Crystal	System	Functional	Remark	Result
Ru(0001) with a 0.25 ML p(2×2) O overlayer in hcp hollow sites	reaction InMe3 → InMe2* + Me* (dissociative adsorption), A = 1.01 nm² per surface cell	RPBE//r2SCAN+rVV10	r2SCAN+rVV10 missed its lab check on barriers; a barrierless path may exist; a higher saddle may lie on the way; the saddle covers only a later part of the step; the saddle may be that of another motion	activation energy from the start of the reaction path -0.06 eV; relative energy of the transition state (zero = separated reactants) 0.16 eV; effective energy barrier (largest climb from any state to any later state on the path) 0.44 eV
clean GaN(10-10)	reaction NH3(g) → NH2* + H* (dissociative adsorption; NH2 goes to the Sc atom and H to the N atom) at two bonded surface atoms (bare Sc and bare N), 1.32 nm² cell	ωB97M-V//r2SCAN+rVV10	r2SCAN+rVV10 missed its lab check on barriers	E_a from the adsorbed state 0.82 eV; relative energy of the transition state (zero = separated reactants) -0.79 eV; E_a,rev 1.22 eV
Si₀.₅Ge₀.₅(100)-(2×1):Cl (one Cl per dimer atom)	etch step H(g) → H (on the site's neighbour Si), with none of the surface's bonds parted (the first reaction of H• near the Si-Si back bond of (*Si)2SiCl2; once the site has reacted with 1 Cl2), near the site: one Si that starts bonded to Si at 2.33, Si at 2.35, Si at 2.35 and Ge at 2.41 Å, 1.22 nm² cell	rev-vdW-DF2//r2SCAN+rVV10	r2SCAN+rVV10 missed its lab check on barriers; another bond may react more easily; includes the strain of a crowded layer; one random arrangement of the alloy; semilocal DFT tends to lower or remove radicals' barriers; the saddle may be that of another motion	E_a (from the adsorbed state) 0.10 eV; transition state energy E_TS referenced to the free reactants 0.03 eV; E_a,rev 0.99 eV; overall reaction barrier, taken as the greatest climb from any state to one after it 0.10 eV
(0001)-oriented beta-Si₃N₄ with surface concentrations of 6.0 NH₂/nm2 and 6.0 NH/nm2	reaction N-SiHCl2* + N → N-SiCl2* + NH (hydrogen abstraction by a radical; following N-H* + SiHCl3 → N-SiHCl2* + HCl; the grafted Si is bonded to one NH of the surface), in-plane supercell area of 1.50 nm²	HSE06-D3(BJ)//r2SCAN+rVV10	not checked against measurements	activation energy E_a measured from the adsorbed state 0.49 eV; transition state energy E_TS referenced to the non-interacting reactants 0.40 eV; reverse activation energy relative to the adsorbed products 0.33 eV; overall activation energy (maximum energy increase from any state to any later state, including desorption) 0.49 eV
α-quartz SiO₂(101̄0) with 7.6 × 10¹⁴ vicinal silanols cm⁻²	etch step (*O)2SiF2 + HF(g) → (*O)SiF3 + *OH (HF breaking the Si-O back bond; once the site has reacted with 1 HF), simulation cell of 1.31 nm²	rev-vdW-DF2//r2SCAN+rVV10	r2SCAN+rVV10 missed its lab check on barriers	E_a (from the adsorbed state) 1.50 eV; transition state energy E_TS referenced to the free reactants 0.78 eV; E_a,rev 1.09 eV
(110) surface of silicon with every outermost atom terminated by a single hydrogen atom	etch step (*Si)(*SiH)2SiBr + H2O(g) → (*Si)(*SiH)SiBr(OH) + *SiH2 (H2O breaking the Si-Si chain bond), simulation cell of 1.25 nm²	HSE06-D3(BJ)//r2SCAN+rVV10 with a ωB97M-V cluster correction	r2SCAN+rVV10 missed its lab check on barriers	E_a (from the adsorbed state) 2.78 eV; transition state energy E_TS referenced to the free reactants 2.60 eV; E_a,rev 2.01 eV
α-Al₂O₃(0001) slab with a fluorinated surface holding 10.2 F per nm²	ligand transfer F* + SiBr4 → Br* + SiFBr3, which hands Br to a top Al atom (originally bonded to 2 O and 2 F), surface area of 1.37 nm² per cell	HSE06-D3(BJ)//r2SCAN+rVV10	r2SCAN+rVV10 missed its lab check on barriers; the starting site has a lower form	E_a from the adsorbed state 0.54 eV; apparent activation barrier relative to the separated reactants 0.05 eV; reverse activation energy from the adsorbed products 1.03 eV; overall energy barrier, desorption included (largest energy rise from any state to any later state) 0.61 eV
bare (101̄0)-oriented wurtzite ZnO surface	etch step *ZnF + HF(g) → *ZnF-F + H (on 1 O), where F is shared with Zn (HF splitting its H-F bond; once the site has reacted with 1 HF), simulation cell of 1.34 nm²	rev-vdW-DF2//r2SCAN+rVV10	not checked against measurements; a barrierless path may exist; a higher saddle may lie on the way; a lower path may exist	E_a (from the adsorbed state) 0.66 eV; transition state energy E_TS referenced to the free reactants -0.34 eV; E_a,rev 0.59 eV
(100)-oriented germanium (2×1 surface, 1 OH + 1 H on each dimer, all OH on one side of the dimer row)	etch step (*Ge)2(*GeH)Ge(OH) + HF(g) + H2O(g) → (*Ge)2GeF(OH) + *GeH2 + H2O(g) (HF breaking the Ge-Ge dimer bond, with H2O as the proton's relay), the Ge atom with initial neighbours O 1.80 Å, Ge 2.44 Å, Ge 2.45 Å, Ge 2.51 Å, cleaving its 2.51 Å bond, 1.28 nm² slab cell	HSE06-D3(BJ)//r2SCAN+rVV10	r2SCAN+rVV10 missed its lab check on barriers; a higher saddle may lie on the way	E_a (from the adsorbed state) 2.19 eV; transition state energy E_TS referenced to the free reactants 0.72 eV; reverse activation energy relative to the adsorbed products 1.68 eV
bare ZrN(100)	etch step ClF3(g) → Cl (on 1 Zr) + 3 F (each on 1 Zr) (ClF3 breaking its Cl-F bond), 1.36 nm² cell	r2SCAN+rVV10	not checked against measurements; no saddle was found	activation energy from the initial state 0.00 eV
non-crystalline Si₂N₂O	reaction Si-O + CH3OH → Si-OCH3 + H-O of one molecule with one Si-O bond, site selected as typical, Si–O distance 1.64 Å, first shell of 1 O and 3 N for the attacked Si and 2 Si for the leaving O, Si–O–Si = 114°	PBE0-D3(BJ) on r2SCAN+rVV10 geometries	barely checked against measurements; a learned potential made the glass; other bonds change too; probably about 0.2 eV too low, to judge by coupled cluster on molecules; includes the molecule's move from another atom, where it may react more easily; the attacked bond doesn't fully break; a higher saddle may lie on the way	activation energy relative to the molecule's lowest-energy state next to the bond 1.87 eV
clean (2×2)-reconstructed GaAs(111)A surface	reaction AsH2C(CH3)3(g) → AsHC(CH3)3* + H* (dissociative adsorption; AsHC(CH3)3 goes to the Ga atom and H to the As atom) at two bonded surface atoms (bare Ga and bare As), A = 1.66 nm² per surface cell	r2SCAN+rVV10	this method missed its lab check on barriers	E_a from the adsorbed state 1.14 eV; relative energy of the transition state (zero = separated reactants) 0.38 eV; E_a,rev 1.00 eV; effective energy barrier (largest climb from any state to any later state on the path) 1.14 eV